compound  symmetry  system  method  result  measured
FrNa2LiCu2P2  C2/m  at 1 GPa  PBEsol  photon energy at which the absorption coefficient reaches 10 μm⁻¹ 1.362 eV; optical reflectivity at a wavelength of 589 nm 34.27 %; 589 nm refractive index 3.315; k at 589 nm 1.246; 193 nm refractive index 1.272; k at 193 nm 1.317  -
Ca2ScBiSn2O9  Cmmm  -  HSE06  photon energy at which the absorption coefficient reaches 10 μm⁻¹ 4.152 eV; optical reflectivity at a wavelength of 589 nm 13.78 %; 589 nm refractive index 2.181; k at 589 nm 0.000; 193 nm refractive index 1.776; k at 193 nm 1.200  -
Ga4AlP5  I-4m2  -  DD-r2SCANH  photon energy at which the absorption coefficient reaches 10 μm⁻¹ 3.545 eV; optical reflectivity at a wavelength of 589 nm 26.49 %; 589 nm refractive index 3.121; k at 589 nm 0.000; k at 193 nm 2.922  -
Sb2STe2  P2/m  +2% uniaxial strain along [010], other dimensions held  r2SCAN+D3(BJ)  photon energy at which the absorption coefficient reaches 10 μm⁻¹ 0.963 eV; optical reflectivity at a wavelength of 589 nm 62.12 %; 589 nm refractive index 5.152; k at 589 nm 4.070; 193 nm refractive index 0.972; k at 193 nm 1.454  -
post-perovskite magnesium metagermanate  -  +2% biaxial strain in the (100) plane  optB86b-vdW  photon energy at which the absorption coefficient reaches 10 μm⁻¹ 4.404 eV; optical reflectivity at a wavelength of 589 nm 12.01 %; 589 nm refractive index 2.061; k at 589 nm 0.000; 193 nm refractive index 2.312; k at 193 nm 0.401  unstrained MgGeO3 (phase not stated): refractive index = 1.759 (at 589 nm, greatest principal value)
Pb3ZnSeTe3  P3m1  -  PBEsol  photon energy at which the absorption coefficient reaches 10 μm⁻¹ 1.550 eV; optical reflectivity at a wavelength of 589 nm 37.25 %; 589 nm refractive index 3.865; k at 589 nm 0.985; 193 nm refractive index 0.922; k at 193 nm 1.858  -
LuSc3In2F14  Imm2  -  N12-SX  photon energy at which the absorption coefficient reaches 10 μm⁻¹ 5.731 eV; optical reflectivity at a wavelength of 589 nm 6.049 %; 589 nm refractive index 1.652; k at 589 nm 0.000; 193 nm refractive index 2.127; k at 193 nm 0.799  -
Mg2C3  Pnnm  at 12 GPa  r2SCAN+rVV10  photon energy at which the absorption coefficient reaches 10 μm⁻¹ 3.370 eV; optical reflectivity at a wavelength of 589 nm 20.87 %; 589 nm refractive index 2.682; k at 589 nm 0.000; 193 nm refractive index 1.041; k at 193 nm 1.007  -
Ruddlesden-Popper Ba2SnO4  I4/mmm  -  PBEsol  photon energy at which the absorption coefficient reaches 10 μm⁻¹ 4.018 eV; optical reflectivity at a wavelength of 589 nm 14.30 %; 589 nm refractive index 2.216; k at 589 nm 0.000; 193 nm refractive index 2.320; k at 193 nm 1.065  -
LiZrPtGa  F-43m  -  HSE06  photon energy at which the absorption coefficient reaches 10 μm⁻¹ 2.417 eV; optical reflectivity at a wavelength of 589 nm 42.48 %; 589 nm refractive index 4.744; 193 nm refractive index 2.551; k at 193 nm 2.547  -
Al6NP4As  P3m1  at 6 GPa  M06-SX  photon energy at which the absorption coefficient reaches 10 μm⁻¹ 4.269 eV; optical reflectivity at a wavelength of 589 nm 22.95 %; 589 nm refractive index 2.839; k at 589 nm 0.024; 193 nm refractive index 2.454; k at 193 nm 3.220  -
tetragonal strontium tin oxide  I4/mcm  -  HSE06  photon energy at which the absorption coefficient reaches 10 μm⁻¹ 5.243 eV; optical reflectivity at a wavelength of 589 nm 9.477 %; 589 nm refractive index 1.889; k at 589 nm 0.000; 193 nm refractive index 2.089; k at 193 nm 0.236  -
auric chloride (AuCl3)  P2_1/c  +4.5% shear strain between [001] and [010]  r2SCAN+D3(BJ)  photon energy at which the absorption coefficient reaches 10 μm⁻¹ 1.873 eV; optical reflectivity at a wavelength of 589 nm 27.99 %; 589 nm refractive index 2.842; k at 589 nm 1.013; 193 nm refractive index 1.757; k at 193 nm 0.492  -
SrBF5  Pmn2_1  -  PBEsol  photon energy at which the absorption coefficient reaches 10 μm⁻¹ 8.713 eV; optical reflectivity at a wavelength of 589 nm 3.919 %; 589 nm refractive index 1.494; k at 589 nm 0.000; 193 nm refractive index 1.600; k at 193 nm 0.000  -
LaInS3  Cmc2_1  -  rev-vdW-DF2  photon energy at which the absorption coefficient reaches 10 μm⁻¹ 2.735 eV; optical reflectivity at a wavelength of 589 nm 25.32 %; 589 nm refractive index 3.013; k at 589 nm 0.183; 193 nm refractive index 1.952; k at 193 nm 1.741  -
GaAlSTeSe  P1  -0.5% biaxial strain in the (100) plane  B3PW91  photon energy at which the absorption coefficient reaches 10 μm⁻¹ 3.688 eV; optical reflectivity at a wavelength of 589 nm 19.62 %; 589 nm refractive index 2.590; k at 589 nm 0.000; 193 nm refractive index 2.755; k at 193 nm 2.091  -